SiH₃Cl adsorbed on the bare (111) facet of Ir, coverage 0.98 per nm², reacted: split into SiCl (on Ir) and 3 × H (on Ir), 3 Si-H bonds opened; vdW-DF2; shortest Si_ads–Ir_surf bond distance 2.32 angstrom
SiClCH₃ adspecies on the Si-terminated (011) surface of IrSi (cell axes b < a < c); rev-vdW-DF2 (remark: some starts fell apart, so it may be short-lived); smallest bond length between Si of the adsorbate and Ir of the surface 2.32 angstrom; smallest bond length between Cl of the adsorbate and Si of the surface 2.43 angstrom; intra-adsorbate C–H bond length 1.10 angstrom; intra-adsorbate C–Si bond length 1.87 angstrom; intra-adsorbate Si–Cl bond length 2.27 angstrom